CH2CH2I adsorbed on Rh(111) with a precoverage of 9.9 CO nm⁻² (slab cell with a surface area of 1.01 nm²) was studied in optB88-vdW//rev-vdW-DF2 (remark: the same calculation in rev-vdW-DF2 missed its lab check on clean surfaces), where its formation energy relative to CH4(g), HI(g) and H2(g) equals 1.50 eV.